AgBr₂Cl₅ (space group P1, triclinic); r²SCAN+rVV10; effective mass of conduction electrons along a direction inclined 21° to the reciprocal lattice vector a*: 0.34 m₀; m_e* at 20° from [011̄]: 3.7 m₀; m_e* at 12° from [111]: 17 m₀
Sn₃Bi₂S₈ (space group C2/m, monoclinic); r²SCAN+rVV10; electron effective mass m_e* at 11° from the (001) normal: 0.58 m₀; effective electron mass in the b direction: 0.73 m₀; conduction-band effective mass at 11° from the a axis: 0.88 m₀
C₁₈H₁₇BrO₂S (space group P1̄, triclinic); r²SCAN+rVV10; electron effective mass at 17° from the b axis: 7.5 m₀; m_e* at 30° from [101̄]: 15 m₀; m_e* at 15° from [11̄1]: 21 m₀
SnHgTl₂I₄ (space group C2/m, monoclinic); r²SCAN+rVV10; conduction-band effective mass at 8° from the a axis: 0.28 m₀; effective electron mass in the b direction: 0.31 m₀; electron effective mass m_e* at 8° from the (001) normal: 0.36 m₀